[r²SCAN+rVV10] In3Se4 [R-3m], Cu substituting for In (6-fold site), 1 in 12 (remark: doubtful): substitution energy = 0.59 eV
[DFT (LDA)] tetragonal CoHfSi [P4/nmm], nickel at the cobalt position, 1 in every 8 substituted (remark: doubtful: it includes the strain energy of another functional's geometry): substitution energy = 0.07 eV
[OFR2] orthorhombic ZnCu2SiS2Se2 [Fmm2], gallium at the silicon position, 1 in every 4 substituted (remark: doubtful: it includes the strain energy of another functional's geometry): substitution energy = -0.28 eV
[DFT (r2SCAN)] orthorhombic calcium metagermanate perovskite, strontium at the calcium position, 1 in every 8 substituted: substitution energy = 0.44 eV
[hybrid DFT (HSE06)] TiCu2Al [Fm-3m], Fe substituting for Ti, 1 in 8: substitution energy = 1.03 eV
[DFT (PBEsol)] MgNbPd6 [P4/mmm], Ti substituting for Nb, 1 in 4: substitution energy = -0.55 eV
[DFT (LDA)] monoclinic RuV11 [C2/m], tantalum at the vanadium position (site 3 of 5), 1 in every 22 substituted (remark: doubtful: it includes the strain energy of another functional's geometry): substitution energy = 0.32 eV
[DFT (PBEsol)] orthorhombic AlInP2 [Aem2], cadmium at the indium position (site 1 of 2), 1 in every 8 substituted (remark: doubtful): substitution energy = 1.02 eV
[PET-MAD-S 1.6 (machine-learned potential)] monoclinic ZnHgMgTe3 [Cm], cadmium at the mercury position, 1 in every 6 substituted: substitution energy = -0.76 eV
[DFT (r2SCAN)] hexagonal scandium monosulfide (ScS) [P63/mmc], indium at the scandium position, 1 in every 16 substituted: substitution energy = 4.28 eV
[PET-OMat-S (machine-learned potential)] trigonal Al3MnSc3Si2 [P31m], antimony at the silicon position, 1 in every 6 substituted (remark: not the ground state): substitution energy = 0.50 eV
[optPBE-vdW] monoclinic In3Cu8Hf [Cm], silver at the indium position (next to 12 Cu, 3 Hf and 1 In), 1 in every 9 substituted (remark: doubtful: it includes the strain energy of another functional's geometry): substitution energy = -0.28 eV
[DFT (PBEsol)] cubic ZnPdTi2 [F-43m], indium at the zinc position, 1 in every 8 substituted: substitution energy = 0.03 eV
[DFT (PBEsol)] tetragonal Zn4SSe3 [P-4m2], cadmium at the zinc position (next to 4 Se), 1 in every 16 substituted: substitution energy = 0.36 eV
[BEEF-vdW] orthorhombic GaAu2BaSi [Cmme], silver at the gold position (4-fold site), 1 in every 12 substituted (remark: doubtful: it includes the strain energy of another functional's geometry): substitution energy = 0.47 eV
[HSE06+D3(BJ)] monoclinic hafnium triselenide (HfSe3) [P21/m], indium at the selenium position (site 2 of 3), 1 in every 24 substituted (remark: doubtful: it includes the strain energy of another functional's geometry): substitution energy = 0.78 eV
[MACE-MPA-0 (machine-learned potential)] trigonal AlIn3AsSb3 [P3m1], sulfur at the arsenic position, 1 in every 4 substituted: substitution energy = -0.25 eV
[hybrid DFT (HSE06)] orthorhombic RhW3B3 [Cmcm], sulfur at the boron position (next to 2 B), 1 in every 18 substituted: substitution energy = 4.10 eV
[r²SCAN+D3(BJ)] orthorhombic Ga5NPAs3 [Imm2], carbon at the nitrogen position, 1 in every 5 substituted: substitution energy = 2.05 eV
[r²SCAN+rVV10] cubic MnW2Ti [F-43m], molybdenum at the manganese position, 1 in every 8 substituted: substitution energy = -0.21 eV
[r²SCAN+D3(BJ)-ATM] trigonal RuZr6Te2 [P31m], chlorine at the tellurium position, 1 in every 6 substituted: substitution energy = 1.37 eV
[DFT (r2SCAN)] La2InBi5 [Cmmm], Hg substituting for In, 1 in 4: substitution energy = 0.09 eV
[PET-OMAD-S (machine-learned potential)] cubic V4ZrHf [F-43m], titanium at the hafnium position, 1 in every 4 substituted: substitution energy = 0.09 eV
[r²SCAN+SOC] tetragonal Au2IrSc [P4/mmm], lanthanum at the scandium position, 1 in every 8 substituted (remark: doubtful: it includes the strain energy of another functional's geometry): substitution energy = 1.31 eV
[hybrid DFT (HSE06)] rhombohedral Zr2S3 [R-3], hafnium at the zirconium position (site 2 of 3), 1 in every 16 substituted (remark: doubtful: it includes the strain energy of another functional's geometry): substitution energy = 0.20 eV
[r²SCAN+rVV10] orthorhombic Cu3Au5 [Cmmm], nickel at the gold position (site 1 of 3), 1 in every 20 substituted: substitution energy = 0.19 eV
[DFT (r2SCAN)] tetragonal LuGe2TaO8 [I-4], sulfur at the oxygen position (site 2 of 2), 1 in every 16 substituted: substitution energy = 4.52 eV
[hybrid DFT (HSE06)] HgZnSSe [Cm], Te substituting for S (next to 1 Hg and 3 Zn), 1 in 9: substitution energy = 0.24 eV
[vdW-DF3-opt2] tetragonal ZnPdLa2As2O2 [P-4m2], sulfur at the arsenic position, 1 in every 8 substituted (remark: doubtful: it includes the strain energy of another functional's geometry): substitution energy = -1.12 eV
[r²SCAN+rVV10] triclinic PbK2SeTe [P-1], tin at the lead position, 1 in every 6 substituted: substitution energy = 0.04 eV
[DFT (r2SCAN)] δ-Ni2Al3, silver at the nickel position, 1 in every 12 substituted: substitution energy = 1.73 eV
[hybrid DFT (HSE06)] Ni3Sn-type InTi3, calcium at the indium position, 1 in every 6 substituted (remark: doubtful: it includes the strain energy of another functional's geometry): substitution energy = 3.55 eV